Simulation summary

r²SCANh gives orthorhombic CsSnBi (No. 20) a computed Eg^dir of 1.84 eV, a density of 5.83 g/cm3 and an energy relative to competing phases of -8 meV atom⁻¹.